Calculated properties

Q: What does GGA-PBEsol give for ScSnTe (scandium tin telluride) (space group P4/nmm)?
A: The bulk modulus is 68 GPa.

Task: estimate the GFN1-xTB (tight binding) result for Si4CSnGe2 (space group Cm) (remark: doubtful: it relaxed to a cell whose proportions differ from the given one's by over 8%).
Answer: volume 19 Å³ per atom

Task: estimate the HSE result for ordered Cs3.5Rb0.5AsI (space group Pm) (remark: doubtful: it includes the strain energy of another functional's geometry).
Answer: energy of mixing from Cs4AsI and Rb4AsI in the R-3m structure -2.450 meV/atom

Task: estimate the LDA result for W4IrCuAl10 (space group P4/mmm).
Answer: density of states within about 0.4 eV of the Fermi level 0.401 states/eV per atom